LAK on r2SCAN geometries gives a Ga atom (bonded to 4 O; 2.78 Å from the defect) at interstitial H (charge -1; as a hydroxyl; nearest metals Ga at 2.5 Å, Ga at 2.5 Å, Ga at 2.8 Å, Ga at 2.9 Å and In at 3.0 Å) in amorphous form of InGaZnO$_4$ (remark: such values missed their lab check; a learned potential made the glass; metals trap two of the electrons, and in HSE06 such forms are almost never as stable as charge +1; includes a lasting rearrangement of the glass) a ⁷¹Ga QCC (C_Q) of 16.6 MHz.
HSE06 on r2SCAN geometries predicts that a Ga atom (with a share of the trapped electrons; neighbours O at 1.85, 1.90 and 1.90 Å; nearest metal Ga at 2.58 Å; 1.67 Å from the defect) at an O vacancy (charge 0; the missing O was bonded to 3 Ga; nearest metals Ga at 1.5 Å, Ga at 1.7 Å, Ga at 2.2 Å, Ga at 3.3 Å and Ga at 3.5 Å) in amorphous form of Ga$_2$O$_3$ (remark: such values missed their lab check; a learned potential made the glass) has a ⁷¹Ga QCC (C_Q) of 17.3 MHz and an electric-field-gradient (EFG) asymmetry η of 0.79.